Simulation summary

compound  system  method  remark  result
clean (110) surface of tungsten  WF6 adsorbed on a full inhibitor layer of acetylacetone (enol) (bound by Hacac → C5H7O2* + ½ H2; 2.7 per nm²), less one molecule per cell,, 1.48 nm² surface unit cell  rev-vdW-DF2//r2SCAN+rVV10  not checked against measurements  molecular adsorption energy (negative if bound) -2.02 eV
bare Cu(111)  bis(acetylacetonato)dicarbonylruthenium adsorbed on a full inhibitor layer of butanethiol (bound by BuSH → C4H9S* + ½ H2; 6.1 per nm²), 1.48 nm² cell, gas at 10 Pa  transition-state theory on optB88-vdW//r2SCAN+rVV10  not checked against measurements; with estimated vibrations  log10(θ) at adsorption-desorption equilibrium for the intact molecule, 250 °C, reactions ignored -9.7
pristine TiN(100)  reaction Hf(MeCp)2Me2 → Hf(MeCp)2Me* + Me* (Hf(MeCp)2Me2 = dimethylbis(methylcyclopentadienyl)hafnium), 1.78 nm² surface unit cell  rev-vdW-DF2//r2SCAN+rVV10  r2SCAN+rVV10 missed its lab check on barriers; from a constrained structure, not a true saddle; its electronic state is in doubt  activation energy from the adsorbed state 1.26 eV; energy of the transition state with respect to the separated reactants 0.28 eV
amorphous HfO$_{2}$ surface with an OH density of 6.7 nm⁻²  reaction O-H* + HfCl4 → O-HfCl3* + HCl at a full inhibitor layer of CF3C2H4SH (bound by CF3C2H4SH + OH* → C3H4SF3* + H2O; 3.3 per nm²), 1.19 nm² supercell, gas pressure 10 Pa  transition-state theory on ωB97M-V//r2SCAN+rVV10  not checked against measurements; one patch of a glass that a learned potential made; the separated products may be too high; with estimated vibrations  Arrhenius activation energy for desorption of the gaseous product at 250 °C 0.30 eV; log10(k$_{des}$/s⁻¹) of the gaseous product at 250 °C 11.4
clean (110) surface of molybdenum  reaction WCl5 → WCl* + Cl* + Cl* + Cl* + Cl*, 1.12 nm² supercell, gas pressure 10 Pa  transition-state theory on optB88-vdW//r2SCAN+rVV10  r2SCAN+rVV10 missed its lab check on sticking probabilities; an upper limit; no saddle was found  base-10 logarithm of the per-site net rate in s⁻¹ at 150 °C, assuming no competing reactions 4.1; base-10 logarithm of the per-site net rate in s⁻¹ at 250 °C, assuming no competing reactions 4.1; base-10 logarithm of the per-site net rate in s⁻¹ at 350 °C, assuming no competing reactions 4.0; base-10 logarithm of the per-site net rate in s⁻¹ at 450 °C, assuming no competing reactions 4.0
bare Ru(0001)  reaction Ru(tmm)(CO)3 → Ru(tmm)(CO)3* (between the inhibitors; Ru(tmm)(CO)3 = tricarbonyl(trimethylenemethane)ruthenium) at a full inhibitor layer of FC6H4NH2 (bound by FC6H4NH2 → C6H5NF* + ½ H2; 2.5 per nm²), less one molecule per cell,, 1.57 nm² cell, gas at 10 Pa  transition-state theory on r2SCAN+rVV10  not checked against measurements; from a constrained structure, not a true saddle; the top may be a constrained point on the way into the layer; with estimated vibrations  log10 of the first-order pre-exponential factor for reaction of the adsorbed species in s⁻¹ at 250 °C 12.7; log10 of the surface reaction rate constant relative to the adsorbed state, k in s⁻¹, T = 250 °C 7.8
amorphous SiO$_{2}$ surface with an OH density of 4.1 nm⁻²  reaction [C6H5O]* + Ru(EtCp)2 → EtCp* + [C6H5O]Ru(EtCp) (Ru(EtCp)2 = bis(ethylcyclopentadienyl)ruthenium) at a full inhibitor layer of phenol (bound by phenol + OH* → C6H5O* + H2O; 4.1 per nm²), less one molecule per cell,, 1.45 nm² supercell, gas pressure 10 Pa  transition-state theory on optB88-vdW//r2SCAN+rVV10  not checked against measurements; from a constrained structure, not a true saddle; one patch of a glass that a learned potential made; the slab has a lower form; with estimated vibrations  Arrhenius activation energy at 250 °C, relative to the adsorbed state 4.55 eV; log10 of the surface reaction rate constant relative to the adsorbed state, k in s⁻¹, T = 250 °C -32.7; log10 γ (γ = reaction probability per collision) at 250 °C -41.1
amorphous Al$_{2}$O$_{3}$ surface with an OH density of 7.2 nm⁻²  MoO2Cl2 adsorbed on a full inhibitor layer of (dimethylamino)dimethyl(3,3,3-trifluoropropyl)silane (bound by SiMe2(C2H4CF3)(NMe2) + H* → SiC5H10F3* + C2H7N; 1.8 per nm²), less one molecule per cell,, 1.11 nm² surface unit cell  transition-state theory on ωB97M-V//r2SCAN+rVV10  not checked against measurements; one patch of a glass that a learned potential made; the slab has a lower form; with estimated vibrations  E$_{a}$(molecular desorption, 400 °C) in the Arrhenius rate law 1.45 eV; decadic logarithm of the molecular desorption rate constant in s⁻¹ at 250 °C 3.8; decadic logarithm of the molecular desorption rate constant in s⁻¹ at 400 °C 6.9; decadic logarithm of the molecular desorption rate constant in s⁻¹ at 550 °C 8.9